{"formula": "β-oxovanadium(V) phosphate", "case": "temperature: 300", "xc": "Boltzmann equation in r2SCAN+U", "mean lattice thermal conductivity at 300 K by the Boltzmann equation in r2SCAN+U [W/(m K)]": 5.34, "lattice thermal conductivity in r2SCAN+U at 300 K in the worst direction [W/(m K)]": 2.96, "ratio of the lattice thermal conductivity in r2SCAN+U at 300 K in the best direction to that in the worst": 3.2, "mean width of the phonons, as a share of their frequency, in r2SCAN+U at 300 K [%]": 1.7, "share of the lattice thermal conductivity that is tunnelling between modes at 300 K by the Boltzmann equation in r2SCAN+U [%]": 9.27}
{"formula": "langbeinite-type Ni2O12Rb2S3", "case": "temperature: 300", "xc": "Boltzmann equation in r2SCAN+U", "remark": "without scattering by spins", "mean lattice thermal conductivity at 300 K by the Boltzmann equation in r2SCAN+U [W/(m K)]": 1.26, "lattice thermal conductivity in its worst direction at 300 K by the Boltzmann equation in r2SCAN+U [W/(m K)]": 1.26}